Computed values

MgAs2 (space group C2/m) | r2SCAN+rVV10 | shear modulus: 11 GPa | Young's modulus: 30 GPa
AgS2 (space group Pa-3) | r2SCAN+rVV10 | shear modulus: 23 GPa | Young's modulus: 62 GPa
Pd12Cu6Te (space group R-3) | r2SCAN | shear modulus: 39 GPa | Young's modulus: 109 GPa
thortveitite-type In2Ge2O7 (space group C2/m) | r2SCAN | shear modulus: 54 GPa | Young's modulus: 144 GPa
BiIn3Te2 (space group P-3m1) | r2SCAN+rVV10 | shear modulus: 21 GPa | Young's modulus: 55 GPa
LiSc3O4 (space group I4/mmm) | r2SCAN | shear modulus: 121 GPa | Young's modulus: 295 GPa
Ti2WGa (space group P4/mmm) | r2SCAN | shear modulus: 78 GPa | Young's modulus: 200 GPa
cubic FeGe | r2SCAN | shear modulus: 66 GPa | Young's modulus: 164 GPa